First-principles data

When monoclinic ordered AlP0.5As0.5 [#12] is calculated with r²SCAN (remark: doubtful), the electron effective mass is 0.21 m_0.